| crystal | space group | system | functional | remark | result | experimental value |
|---|---|---|---|---|---|---|
| Ag2SeTe2 | P-1 | P_{Te}, site fraction 1/14 | DFT-PBEsol | - | substitution energy 0.47 eV | - |
| BiO2Pr2 | I4/mmm | - | BEEF-vdW | doubtful: it includes the strain energy of another functional's geometry | energy of formation -2.62 eV per atom | - |
| AgLaSb2 | P4/nmm | - | DFT-PBEsol | doubtful | density of states within about 0.2 eV of the Fermi level 0.268 states/eV per atom | - |
| Al4Cu2Ti | R3m | - | EAM (force field) | - | lowest optical phonon at the zone centre (negative if imaginary) 46.16 cm⁻¹ | - |
| A15 IrTi3 | - | Re_{Ti}, site fraction 1/24 | vdW-DF3-opt2 | doubtful: it includes the strain energy of another functional's geometry | substitution energy -0.39 eV | - |
| AgHfPd14 | P4/mmm | neutral V_{Pd} (site 1 of 5), 32-atom supercell, referenced to the pure elements | optB86b-vdW | doubtful: it includes the strain energy of another functional's geometry | defect formation energy 1.73 eV | - |
| AlFe2Si | Pm-3m | neutral Fe_{Al} (8-fold site), 32-atom supercell, referenced to the pure elements | MACE-MPA-0 (machine-learned potential) | - | defect formation energy 0.85 eV | - |
| AlGa7P2Sb6 | R3m | - | DFT-PBEsol | - | energy of formation -0.14 eV per atom | - |
| Al2O3 | P21/c | (001) facet, film thickness 10.1 Å | DFT-PBEsol | - | calculated smallest direct gap 2.761 eV | bulk Al2O3 (α, R-3c): band gap = 8.7 eV (single crystal) |
| GaInNa2Se4 | I-4 | (100) facet, film thickness 13.4 Å | DFT-PBEsol | - | ionization potential 5.64 eV | - |
| O3OsTl | R-3 | (11-20) facet, film thickness 10.7 Å | hybrid DFT (HSE06) | - | electron affinity 4.20 eV | - |
| BaIrO6Sb | P312 | neutral H_{i}, supercell of 27 atoms | DFT (r2SCAN) | - | largest shift of a host atom 0.304 Å | - |
| Al2NbNi | I-4m2 | (100) facet, film thickness 7.5 Å | DFT (r2SCAN) | - | surface energy 1.93 J/m² | - |
| AsCaLaSe | R3m | (11-20) facet, film thickness 10.7 Å | HISS | - | ionization potential 4.22 eV | - |
| B4Ga3P7 | I-4m2 | - | PBEsol+D3(BJ) | - | calculated widest gap near the Fermi level 0.322 eV; calculated gap between filled and empty levels 0.322 eV | - |
| Sc3SeSi | P21/m | (100) facet, film thickness 14.9 Å | DFT (LDA) | doubtful: it includes the strain energy of another functional's geometry | surface energy 1.00 J/m² | - |
| YPt6Ga | P4/mmm | Sn substituting for Ga, 1 in 4 | DFT-PBEsol | - | density of states within about 0.4 eV of the Fermi level 0.572 states/eV per atom | - |
| NiBi4 | P4/nbm | (101) surface, 9.0 Å film | optB86b-vdW | - | work function 4.14 eV | - |
| AgCu3Ni | Cm | - | PET-OMat-S (machine-learned potential) | - | volume 12.8 Å³ per atom | - |
| Bi3Sr2 | Pnna | (001) facet, film thickness 9.9 Å | hybrid DFT (HSE06) | - | density of states within about 0.2 eV of the Fermi level 0.379 states/eV per atom | - |
| BeZn4S3Te2 | R3m | Ag substituting for Zn (site 3 of 4), 25% Ag | r²SCAN+D4 | doubtful: the cells may be in different spin or electronic states, so their differences needn't come from the stated change | calculated widest gap near the Fermi level 0.408 eV | - |
| CoO2Pt delafossite | - | Au_{Pt}, site fraction 1/7 | r²SCAN+rVV10 | doubtful: the average over energy may be far from the value at the Fermi level itself, and can even change the other way | density of states within about 0.4 eV of the Fermi level 0.194 states/eV per atom | - |
| PTeY2 | P63/mmc | (11-20) facet, film thickness 10.1 Å | DFT (r2SCAN) | - | mean distance to the nearest neighbour 2.808 Å; distance between the film's outermost nuclei 8.774 Å; shortest distance between two atoms 2.684 Å | - |
| Hf2S3Se3Ta | P3m1 | - | rVV10 | - | density of states within about 0.4 eV of the Fermi level 0.290 states/eV per atom | - |
| BiHInRb | R3m | neutral V_{H}, supercell of 32 atoms | N12 | doubtful | net spin moment of the cell 0.001 μB; largest spin moment on one atom 0.000 μB | - |
| Si4TiZr | Pmma | - | MS0 | - | density of states within about 0.4 eV of the Fermi level 0.269 states/eV per atom | - |
| D022 Al3V | I4/mmm | Y_{V}, site fraction 1/9 | DFT-PBEsol | - | substitution energy 0.90 eV | - |
| BCMg4 | P3m1 | - | DFT-PBEsol | - | calculated band gap 0.00 eV | - |
| CuMg5O6 | C2/m | Fe_{Cu}, site fraction 1/4 | hybrid DFT (HSE06) | doubtful: it includes the strain energy of another functional's geometry | substitution energy -1.36 eV | - |
| Li4RuH6 | R-3c | neutral O interstitial, 44-atom cell, from the pure elements | DFT (r2SCAN) | - | defect formation energy -2.51 eV | - |
| H6K2O6Sn | R-3 | neutral V_{Sn}, supercell of 60 atoms | M06-SX | - | calculated widest gap near the Fermi level 4.671 eV; calculated gap between filled and empty levels 4.671 eV | - |
| Cl6Rb2Tc | Fm-3m | Br_{Cl}, site fraction 1/24 | DFT (r2SCAN) | - | density of states within about 0.4 eV of the Fermi level 0.868 states/eV per atom | - |